Computed values

| Crystal | System | Theory | Transition-state interatomic distance of the Si–Si bond made in the reaction [angstrom] | d(H–Si) at the TS (bond formed) [angstrom] | TS bond length of the Si–H bond that is cleaved [angstrom] | Lower bound on the imaginary mode frequency at the first-order saddle point [cm⁻¹] |
|---|---|---|---|---|---|---|
| hydrogen-passivated silicon (110) surface outside the reaction site | reaction SiH4(g) → SiH3* + H* (dissociative adsorption) at two top atoms that face each other across a trough (bare Si and bare Si), 1.25 nm² cell | r²SCAN+rVV10 | 2.98 | 2.18 | 1.57 | 398 |
| otherwise H-terminated 3C-SiC(001)-(2×1) surface | reaction SiHCl3(g) → SiCl3* + H* (dissociative adsorption) at the two atoms of one dimer (bare Si and bare Si), 1.52 nm² cell | r²SCAN+rVV10 | 3.23 | 1.72 | 1.62 | 138 |